DFT results

Q: What does r²SCAN+rVV10 give for W (110) on TiAl-terminated Ti₃AlC (111)?
A: The work of separation W_sep is 5.67 J/m2, the min(W_sep, 2γ_metal) is 5.67 J/m2, the angle of contact is 63 degrees and the interfacial distance is 2.27 Å.

Task: estimate the r²SCAN+rVV10 result for the ErMg (100)/AlInAs₂ (001) [zincblende (100)] interface (remark: this method failed a lab check: work of separation).
Answer: work of separation W_sep 2.61 J/m2

Q: What does r²SCAN+rVV10 give for the Mg₂Si (110)/tetragonal HfO₂ (100) interface?
A: The work of separation W_sep is 1.51 J/m2, the minimum interfacial distance is 1.94 Å and the interfacial dipole energy is 1.69 eV.

Q: What does r²SCAN+rVV10 give for the Hf₃Ge₂ (110)/FeAl₆ (001) interface?
A: The work of separation W_sep is 3.20 J/m2, the minimum interfacial distance is 2.48 Å and the Φ(Hf₃Ge₂) − Φ(FeAl₆) is 0.02 eV.

Q: What does r²SCAN+rVV10 give for Pmn21 WTe2(001) on Pnma Sn2S3(001) (remark: this method failed a lab check: work of separation)?
A: The work of separation W_sep is 0.23 J/m2.

Task: estimate the r²SCAN+rVV10 result for K (110) on C-terminated W₂C (110).
Answer: work of separation W_sep 1.28 J/m2, min(W_sep, 2γ_metal) 0.26 J/m2, angle of contact 0 degrees and interfacial distance 1.90 Å

Task: estimate the r²SCAN+rVV10 result for the TbAsO₄ (100)/KPrS₂ (0001) interface.
Answer: work of separation W_sep 0.21 J/m2, minimum interfacial distance 2.78 Å and interfacial dipole energy 0.83 eV

Task: estimate the r²SCAN+rVV10 result for the cubic GaN (110)/Mg₃Sb₂ (101̄1) interface.
Answer: work of separation W_sep 1.33 J/m2, minimum interfacial distance 2.04 Å and interfacial dipole energy 0.72 eV